Calculations on B20 RuGe [P2_13] with HSE06, on the structure from r2SCAN yield an ε_∞ (HSE06) of 22.92.
Calculations on Lu2SnO5 [Cmcm] with HSE06, on the structure from r2SCAN+rVV10 yield an ε_∞ (HSE06) of 3.40.
With HSE06, on the structure from r2SCANh, we obtain for delafossite-type CuNbN2 an ε_∞ (HSE06) of 11.79.
With HSE06, on the structure from r2SCAN, we obtain for Zn3V2O8 [Cmce] an ε_∞ (HSE06) of 4.22.
With HSE06, on the structure from r2SCAN+rVV10, we obtain for Mg2HgS3 [Fdd2] an ε_∞ (HSE06) of 4.68.
With HSE06, on the structure from r2SCANh, we obtain for SrSnGeO5 [C2/c] an ε_∞ (HSE06) of 3.30.
With HSE06, on the structure from r2SCAN+rVV10, we obtain for skippenite (Bi2TeSe2) an ε_∞ (HSE06) of 17.92.
With HSE06, on the structure from r2SCANh, we obtain for BaYCuS3 [Cmcm] an ε_∞ (HSE06) of 5.62.